Benchmark for spinel Co2VO4

Net moment. Calculations give 0.714 μB/atom with r²SCAN+rVV10. Measurements give 0.03 μB (saturation moment per atom, spinel, 4 K).